Computed values

formula, system, theory, length of lattice vector a [angstrom], density ρ [g cm⁻³], average nearest-neighbor distance [angstrom], shortest center-to-vertex distance in the Sb coordination polyhedron [angstrom], maximum first-shell Sb–neighbour separation r_max [angstrom], lattice strain Δd/d0 of the (111) planes [%], lab value
AlSb, biaxially strained by +3% in the (111) plane, PBEsol, 6.260, 4.033, 2.676, 2.676, 2.723, -1.619, "unstrained AlSb (cubic, F-43m): density = 4.26 g/cm³ (298 K); unstrained AlSb (sphalerite, F-43m): a = 6.136 Å (298 K)"